Calculations on the product complex of the gas-phase ligand exchange TiH2Cl2 + SiH4 → TiH3Cl + SiH3Cl (singlet) with ωB97M-V//ωB97X-D3(BJ) (remark: not checked against measurements) yield an enthalpy relative to the separated reactants at 298 K of 88.0 kJ mol⁻¹. With DFT-r2SCAN, we obtain for Al-site C paired with Al-site Si (C<sub>Al</sub>–Si<sub>Al</sub>) in sapphire (Al<sub>2</sub>O<sub>3</sub>) (charge -1, C1 symmetry, local vibrational mode: the 3rd highest of 5) a proportion of the vibrational mode's kinetic energy localised on the silicon of the defect of 0.36, a mode kinetic energy fraction on O at 1.63 Å from the defect's Si of 0.24, a mode kinetic energy fraction on O at 1.61 Å from the defect's Si of 0.22, a mode kinetic energy fraction on O at 1.60 Å from the defect's Si of 0.09 and an angle between the c axis and the displacement of the defect Si atom of 84 deg. With binary-encounter-Bethe (BEB) theory on G0W0 levels//ωB97X-D3(BJ), we obtain for gaseous AlMe3(NH3) (name: amminetrimethylaluminium) (remark: not checked against measurements) a ⟨σ<sub>ion</sub> v⟩ for Maxwellian electrons at kT_e = 2 eV of 5.6e-16 m³/s, a ⟨σ<sub>ion</sub> v⟩ for Maxwellian electrons at kT_e = 3 eV of 4.3e-15 m³/s, a ⟨σ<sub>ion</sub> v⟩ for Maxwellian electrons at kT_e = 5 eV of 2.6e-14 m³/s and a ⟨σ<sub>ion</sub> v⟩ for Maxwellian electrons at kT_e = 10 eV of 1.3e-13 m³/s. Calculations on an O atom (neighbours In at 2.09 Å (which has 4 O), In at 2.14 Å (5 O), In at 2.19 Å (5 O), In at 2.29 Å (6 O); 2.28 Å from the defect) at an O vacancy (charge +2; the missing O was bonded to 4 In; nearest metals In at 2.2 Å, In at 2.4 Å, In at 2.5 Å, In at 2.7 Å and In at 3.6 Å) in amorphous In-Ga-Zn oxide (In:Ga:Zn = 4:1:1) (1 eV broadening, energy scale calibrated to ZnO's measured peak) with r2SCAN with a full core hole (remark: not checked against measurements; a learned potential made the glass) yield an absolute height of the 1st of 2 peaks in the oxygen K-edge absorption spectrum of 1.25 Mb and an O K-edge XANES peak height (absolute cross section, 2nd of 2 peaks) of 0.61 Mb. Calculations on an O<sub>2</sub> molecule at an interstitial site in amorphous InGaZnO with an In:Ga:Zn ratio of 3:1:1 (mean over sites beside voids) with DFT-r2SCAN (remark: a learned potential made the glass; not checked against measurements, and a related check on crystals missed) yield an effective correlation energy U of 0.15 eV. With DFT-HSE06, we obtain for a C atom (bonded to 1 H at 1.09 Å and 3 Si at 1.86 to 1.90 Å; bonded to the added H; 2.2 Å into the 4H-SiC from the interface) at a Si vacancy with added 2 H (charge 0; 2.1 Å into the 4H-SiC from the interface) in a stack of SiO<sub>2</sub>/4H-SiC(11-20) (remark: one small model of the interface) an IAO atomic charge of carbon in the electronic ground state of -1.00 e. With rev-vdW-DF2 with HSE06 band edges, we obtain for Bi-site Si (Si<sub>Bi</sub>) in Aurivillius-phase SrBi<sub>2</sub>Ta<sub>2</sub>O<sub>9</sub> [Cmc2<sub>1</sub>] (μ<sub>i</sub> = μ<sub>i</sub>(pure element) for every species) (remark: not checked against measurements) a formation energy (E<sub>F</sub> = E<sub>g</sub>/2) of -2.88 eV and a thermodynamically stable charge state at E<sub>F</sub> = E<sub>VBM</sub> + E<sub>g</sub>/2 of 1 e. With rev-vdW-DF2, we obtain for solid Mg(tmeda)(hfac)2 (2 formula units per primitive cell of the C2/c molecular crystal) (remark: this method missed its lab check on differences between like compounds; melting and decomposition are ignored; this method overstates metal-organics' vapor pressures, on average over tenfold; this functional's sublimation energies depend on the pseudopotentials) a decadic logarithm of the saturation pressure p<sub>sat</sub> in Pa at 25 °C of -1.7, a decadic logarithm of the saturation pressure p<sub>sat</sub> in Pa at 50 °C of -0.1, a decadic logarithm of the saturation pressure p<sub>sat</sub> in Pa at 100 °C of 2.4, a decadic logarithm of the saturation pressure p<sub>sat</sub> in Pa at 150 °C of 4.3 and a T<sub>sub</sub>(P<sub>vap</sub> = 1 Torr) of 367 K. With DFT-HSE06, we obtain for Ga-site B paired with Ga-site In (B<sub>Ga</sub>–In<sub>Ga</sub>) in wurtzite GaN (charge +1, spin 1/2, about C1 symmetry, nucleus: N with 4 Ga at 1.95 Å, 2.97 Å from the atom with the most spin) an isotropic ¹⁴N hfcc of 4.44 MHz, a nitrogen-14 anisotropic hyperfine parameter (A∥ − a)/2 of 2.56 MHz, a ¹⁴N nuclear quadrupole coupling constant of 0.23 MHz, a η<sub>EFG</sub> of 0.20, a N↑ − N↓ in the atom's Voronoi cell of 0.044 electrons and a N<sub>s</sub>↑ − N<sub>s</sub>↓ in the atom's PAW sphere of 0.002 electrons. Calculations on gaseous Co(CO)2(NO)(NMe3)⁺ (doublet, cation of: dicarbonyl(nitrosyl)(trimethylamine)cobalt) with ωB97X-D3(BJ) yield a Hirshfeld spin density on each carbonyl ligand of 0.01, a Hirshfeld spin population on the nitrosyl ligand of -0.82 and a Hirshfeld spin density on the trimethylamine ligand of 0.06. Calculations on gaseous [GaI3]2 (name: gallium triiodide dimer) with G0W0@ωB97X-D3(BJ)//ωB97X-D3(BJ) (remark: not checked against measurements) yield an electron binding energy of occupied level 8, numbered downward from the highest with degenerate levels taken together of 11.1 eV, an electron binding energy of occupied level 9, numbered downward from the highest with degenerate levels taken together of 11.4 eV, an electron binding energy of occupied level 10, numbered downward from the highest with degenerate levels taken together of 12.2 eV, an electron binding energy of occupied level 11, numbered downward from the highest with degenerate levels taken together of 12.2 eV, an electron binding energy of occupied level 12, numbered downward from the highest with degenerate levels taken together of 15.0 eV and an electron binding energy of occupied level 13, numbered downward from the highest with degenerate levels taken together of 21.0 eV. With DFT-PBEsol, we obtain for the band of the N-C stretch of CH3 bonded to N (one mode per cell) at the reacting site after the step Si-H* + Hf(NEtMe)4 → Si-NEtMe* + HfH(NEtMe)3 on dimerized Si(100) slab (2×1 reconstruction, one terminal H per dimer atom) (in-plane cell area of 1.2 nm²) (remark: not checked against measurements; the product may have lower forms) an IR intensity per cell from the dynamic dipole normal to the surface of 22 km/mol. With RPBE//r2SCAN+rVV10, we obtain for the reaction Mg* + F* + NH3(g) → Mg(NH2)* + HF(g) at a top Mg atom (originally bonded to 5 F) on (110) surface of MgF<sub>2</sub> (surface area of 1.58 nm² per cell) (remark: not checked against measurements; a state may be metastable) a reaction energy of the ligand's uptake of 1.87 eV. Calculations on a Ga atom (bonded to 4 O; 3.71 Å from the defect) at interstitial H (charge -1; as a hydroxyl; nearest metals In at 2.5 Å, Zn at 2.6 Å, In at 2.7 Å, In at 2.7 Å and Zn at 2.8 Å) in a-In–Ga–Zn–O with cation ratio In:Ga:Zn = 1:2:1 with DFT-r2SCAN (remark: such values missed their lab check; a learned potential made the glass; it may ionize in a larger cell; metals trap two of the electrons, and in HSE06 such forms are almost never as stable as charge +1; includes a lasting rearrangement of the glass) yield a NQCC C_Q for Ga-71 of 21.4 MHz and a quadrupolar asymmetry of 0.38. With RPBE ΔSCF on r2SCAN+rVV10 geometries, we obtain for a Zr atom (in Cl3Zr; bonded to 3 Cl, and to 3 N of the surface) of the adsorbed product of the step N-H* + ZrCl4 → N-ZrCl3* + HCl on TiN(111) with a full NH adlayer extending the nitrogen sublattice (adsorbed at a surface density of 1.08 × 10¹⁴ per cm²) (remark: its lab check passed, but had no case like this; an idealized termination; its calibration, in a metal, may not carry over; the product may have lower forms; less sure for a transition metal in a compound) an E<sub>B</sub>(Zr 3d5/2) (E<sub>F</sub> = 0, calibrated to one experimental line) of 180.90 eV. With r2SCAN+rVV10, we obtain for lanthanum-doped HfO<sub>2</sub>, antipolar orthorhombic phase (Pbca), 6.25% of cation sites doped, 1.56% of oxygen sites vacant as compensation (ε<sub>xx</sub> = ε<sub>yy</sub> = -1% referred to the polar phase's (111) plane, this phase's own lowest-energy orientation, one SQS realization, Hf<sub>30</sub>La<sub>2</sub>O<sub>63</sub>) an average QTAIM atomic charge of La of 2.13 e, an average QTAIM atomic charge of Hf of 2.72 e and an average QTAIM atomic charge of O of -1.36 e. With PBEsol at r2SCAN's lattice, we obtain for a vacancy of Be next to interstitial H in wurtzite BeO [P63mc] (charge -1, Cs symmetry) a d(H–O) at the defect of 1.018 Å and a H···O distance from the defect H atom to the nearest acceptor it points toward of 2.064 Å. Calculations on a vacancy of P next to interstitial H in zinc-blende InP [F-43m] (charge +1, spin 1/2, about Cs symmetry, nucleus: P with 4 In at 2.56 Å, 6.54 Å from the atom with the most spin) with DD-PBE0 on HSE06 geometries (remark: this charge is never the stable one; the isotropic part lacks core polarization) yield a ³¹P Fermi contact hyperfine constant of 30.0 MHz and a dipolar ³¹P hyperfine coupling T (A∥ = A<sub>iso</sub> + 2T) of 4.41 MHz. Calculations on an O atom (neighbours Ga at 2.01 Å (which has 5 O), In at 2.16 Å (5 O), In at 2.24 Å (4 O), In at 2.34 Å (6 O); 2.62 Å from the defect) at an O vacancy (charge +2; the missing O was bonded to 2 In and 1 Ga; nearest metals In at 2.3 Å, In at 2.4 Å, Ga at 3.3 Å, In at 3.4 Å and In at 3.6 Å) in amorphous In-Ga oxide (In:Ga = 1:1) with r2SCAN with a full core hole (remark: such values missed their lab check; a learned potential made the glass) yield an O K-edge absorption onset shift relative to the same atom without the defect of -0.48 eV and a centre-of-gravity shift of the O K-edge absorption spectrum with respect to the same atom in the defect-free cell of -0.21 eV. With r2SCAN ΔSCF on r2SCAN+rVV10 geometries, we obtain for a C atom (bonded to 3 H and Al; one of 2 alike) of intact adsorbed AlMe2Cl on amorphous SiO2 with 4.1 F per nm² (coverage 0.69 per nm²) (remark: not checked against measurements; one small patch, and a learned potential made the glass; the surface is metastable, as it has a lower form; at best metastable, as a reacted form is lower) a C 1s core-level shift (CLS) referenced to C coordinated by 3 H and Al in the free AlMe2Cl molecule of -0.90 eV, an initial-state part of the C 1s binding-energy shift relative to C bonded to 3 H and Al in gas-phase AlMe2Cl of -0.34 eV and a screening contribution to the C 1s CLS relative to gas-phase DMACl (C bonded to 3 H and Al) of -0.56 eV. With HISS, we obtain for an O vacancy with 2 N in place of 2 O beside it near the interface of amorphous ZrO2 on amorphous Al2O3 (0.1 Å into the amorphous Al2O3 from interface 1) (remark: one site in one model; the defect moves or rebonds away from this site; includes a wider rearrangement of the stack; the same calculation in HSE06 missed its lab check) a thermodynamic charge-state transition energy (0/-2) measured from the valence band top of amorphous ZrO<sub>2</sub> of 5.06 eV. Calculations on substitutional Nb on the Ni site at the 1/2⟨110⟩ edge dislocation in Ni [Fm-3m] (1/2⟨110⟩(111) slip system, dislocation line along ⟨112⟩, one defect every 8.7 Å along the dislocation) with RPBE yield a distance between Nb and its closest neighboring atom in the bulk of 2.55 Å, a Löwdin atomic charge on Nb (bulk) of -0.12 e and a Hirshfeld μ(Nb), bulk site of 0.21 μ_B. Calculations on the gas-phase reaction MoOBr4 + NH3 → MoOBr3(NH2) + HBr with transition-state theory on PBE0-D3(BJ)//ωB97M-V (remark: not checked against measurements; the saddle lies below the separated products; the barrier from the reactants' complex may be much higher) yield a common logarithm of the pseudo-unimolecular rate constant in s⁻¹ at 200 °C with the co-reactant at 100 Pa of -1.5, a common logarithm of the pseudo-unimolecular rate constant in s⁻¹ at 300 °C with the co-reactant at 100 Pa of -0.9 and a common logarithm of the pseudo-unimolecular rate constant in s⁻¹ at 400 °C with the co-reactant at 100 Pa of -0.5. With r2SCAN+rVV10, we obtain for AlMe2(OiPr) adsorbed on fluorinated bixbyite In2O3(111), with 3.4 bridging F per nm² (coverage 0.56 per nm², intact) (remark: at best metastable, as a reacted form is lower in r2SCAN+rVV10) an adsorption-induced deformation energy of the surface of 0.36 eV, an adsorbate strain energy (distortion/interaction analysis) of 0.84 eV, an E<sub>int</sub> between the deformed adsorbate and surface of -4.15 eV and a non-local van der Waals contribution to the adsorption energy of -0.61 eV.